Calculated properties

dissociation step O2(a) → 2 O(a) on Ir(211) bearing an adlayer of 1.6 EtCp per square nanometre, surface cell area 1.82 nm² by harmonic transition-state theory on optB88-vdW//rev-vdW-DF2 (remark: the same calculation in rev-vdW-DF2 missed its lab check on clean surfaces' barriers; no saddle was found on the path; may be too fast, as any rise to the separated fragments isn't counted) -> log10 of the backward rate constant in site⁻¹ s⁻¹ at 300 °C and unit coverages -10.2
LiF(100), ligand transfer F* + SiI(CH3)3 → I* + SiF(CH3)3, which hands I to a top Li atom (originally bonded to 5 F), 1.18 nm² cell by HSE06-D3(BJ)//r2SCAN+rVV10 (remark: not checked against measurements; the product has a lower form) -> net reaction energy including product desorption, relative to the separated reactants 1.06 eV, reaction energy of the product desorption step 1.34 eV
gaseous SnH2I2, name: dihydridodiiodotin by G0W0@ωB97X-D3(BJ)//ωB97X-D3(BJ) (remark: not checked against measurements) -> binding energy of occupied level 8, counted from the highest, with levels of like energy grouped 21.7 eV
non-crystalline In-Ga oxide of metal composition In:Ga = 3:1, O atom (bonded to 4 In; 3.90 Å from the defect) at an O vacancy (charge +2; the missing O was bonded to 4 In; nearest metals In at 2.5 Å, In at 2.6 Å, In at 2.7 Å, In at 2.8 Å and Ga at 2.9 Å) by HSE06 on r2SCAN geometries (remark: such values missed their lab check; a learned potential made the glass) -> C_Q (e²qQ/h) of ¹⁷O 2.96 MHz
3C-SiC (space group F-43m, No. 216), chromium-on-silicon substitution (CrSi), 3C polytype, charge +1, spin 1/2, about D2d symmetry, nucleus: Si with 4 C at 1.88 to 1.92 Å, 3.09 Å from the atom with the most spin, mean of 4 alike by DD-PBE0 on HSE06 geometries (remark: the isotropic part lacks core polarization) -> Si-29 contact hyperfine constant -3.98 MHz, ²⁹Si anisotropic HFCC A_aniso (A∥ = A_iso + 2A_aniso) 0.78 MHz
Sn on the Si site at the (113) twin boundary in C54 TiSi2, Si-site substitution at a distance of 2.1 Å from the boundary plane, 0.72 nm² per solute atom, lattice parameters ordered a < b < c by r2SCAN (remark: not checked against measurements) -> segregation energy relative to a substitutional site in bulk TiSi2 (negative = favorable segregation) -0.33 eV
InP (indium phosphide) (space group F-43m, No. 216), ordered alloy with Ge substituting for 1 of 8 In atoms, In7GeP8 (F-43m), uncharged cell, stretched in the [111] direction with all other strains free to relax by r2SCAN -> transverse strain ε_[1-10] under an applied tensile strain of 15% -2.7 %, transverse strain ε_[1-10] under an applied tensile strain of 17.5% -2.8 %, transverse strain ε_[1-10] under an applied tensile strain of 20% -2.8 %
clean wz-ZnO(10-10) surface, I atom (in H2ISi; bonded to Si, and to Zn of the surface) of reacted SiH2I2 (split into H2ISi (on O and Zn) and I (on Zn)), adsorbate coverage of 0.75 per nm² by HSE06 ΔSCF on r2SCAN+rVV10 geometries (remark: its lab check passed, but had no case like this; other products may be lower) -> I 3d5/2 core-level binding energy (CLBE, from the surface's pre-adsorption vacuum level, aligned to one measured peak) 625.86 eV
cubic InAs (space group F-43m, No. 216), tungsten-on-indium substitution (WIn), charge state +1, 2 unpaired electrons, free-carrier scattering neglected, defect concentration 1 × 10²⁰ cm⁻³ by PBEsol (partly with r2SCAN force constants) + T-matrix and Boltzmann transport (remark: the same calculation in r2SCAN missed its lab check on dopants that give free carriers; the defect's scattering is probably a little low; leaves out scattering by the defect's spin or reorientation; the host's gap nearly or wholly closes in this functional) -> κL reduction at room temperature 32 %, additional thermal resistivity at room temperature 23 m K/kW
Q³ α-cristobalite SiO2(101) surface (4.9 SiOH nm⁻²), band of the Hf-O stretch of OH bonded to Hf (mixed with the motion of the slab's own bonds; the highest in wavenumber of 3 such; one mode per cell) at the reacting site before the step Hf-O-H* + TiCl4 → Hf-O-TiCl3* + HCl (earlier: HfCl4 binds at O-H and loses Cl as HCl, then H2O replaces the grafted group's Cl with OH, releasing HCl (three times)), cell area 1.6 nm² by r2SCAN+rVV10 (remark: less sure, as it couples to atoms that were held) -> band composition (share of the assigned motion) 73 %
ZrSi2 (zirconium silicide) (space group Cmcm, No. 63), boron in an interstitial position (B_i), minimum-energy B_Si kick-out configuration, B adjacent to 3 Si, Si host atoms displaced from lattice sites, B delivered from B2H6 with release of H2 by RPBE on rescaled r2SCAN geometries (remark: not checked against measurements) -> E_sol (no ZPE) 2.50 eV, energy of solution corrected for zero-point vibrations using r2SCAN frequencies 2.15 eV
corundum (Al2O3), hydrogen in an interstitial position complexed with a zinc-on-aluminum substitution (H_i–Zn_Al), charge -1, spin 1/2, about C3 symmetry, nucleus: Zn with 1 H at 1.77 Å and 6 O at 1.99 to 2.15 Å, part of the defect, 1.77 Å from the atom with the most spin by HSE06 (remark: this charge is never the stable one; the isotropic part lacks core polarization) -> ⁶⁷Zn principal hyperfine coupling constant (smallest in magnitude) 2.45 MHz, intermediate-magnitude principal value of the ⁶⁷Zn hyperfine tensor -16.9 MHz, principal component of A(⁶⁷Zn) with the largest absolute value -16.9 MHz
Ge(111), with one H on each top Ge atom, etch step (*Ge)Si(OH)3 + HF(g) + H2O(g) → *GeH + H2O(g) + SiF(OH)3(g) (HF breaking the last Si-Ge back bond, with H2O as the proton's relay), 1.25 nm² cell by transition-state theory on r2SCAN+rVV10 (remark: this method missed its lab check on barriers) -> log base 10 of the per-second reaction rate constant of the adsorbed species at 25 °C -7.1, log base 10 of the per-second reaction rate constant of the adsorbed species at 250 °C 0.5, log base 10 of the per-second reaction rate constant of the adsorbed species at 600 °C 4.5
NH2- and NH-covered beta-phase Si3N4(10-10) (4.5 and 4.5 per nm², respectively), surface N atom (bonded to 2 H, and to O of the adsorbate; donating an H bond to N; 0.3 Å above the adsorbate-free surface's top heavy atom) beside reacted O2 (split into O (on Si) and H2NO (with NH2 from the slab, with no bond to the surface)), adsorbate coverage of 0.76 per nm² by r2SCAN ΔSCF on r2SCAN+rVV10 geometries (remark: its lab check passed, but had no case like this; other products may be lower; less sure, as electrons probably drifted into a level that the hole pulls down) -> N 1s core-level binding energy (CLBE, from the surface's pre-adsorption vacuum level, aligned to one measured peak) 405.48 eV, N 1s CLS relative to the substrate component 4.13 eV, final-state relaxation term in BE(N 1s) − BE(substrate N 1s) -0.30 eV
unpassivated Ru(0001) surface, reaction TiCl3* → TiCl2* + Cl* (further dissociation; following TiCl4 → TiCl3* + Cl*; the grafted Ti is bonded to three Ru of the surface), 1.01 nm² surface cell by RPBE//r2SCAN+rVV10 (remark: not checked against measurements; a higher saddle may lie on the way; the forward barrier counts from a state in which a bond has already changed; the saddle covers only a later part of the step; the starting surface has a lower form) -> activation barrier, largest rise from a minimum to a saddle 0.12 eV
protolytic cleavage of a ligand from WCl6 by (CH3)3CNH2 yielding W((CH3)3CNH)Cl5 and HCl in the gas phase by transition-state theory with Eckart tunneling on r2SCAN-D4//ωB97X-D3(BJ) (remark: the same calculation in ωB97M-V missed its lab check on rates) -> log10 of the bimolecular rate constant in cm³/(molecule·s) at 100 °C (high-pressure limit) -27.3, log10 of the bimolecular rate constant in cm³/(molecule·s) at 200 °C (high-pressure limit) -24.7, log10 of the bimolecular rate constant in cm³/(molecule·s) at 300 °C (high-pressure limit) -23.0, log10 of the bimolecular rate constant in cm³/(molecule·s) at 400 °C (high-pressure limit) -21.8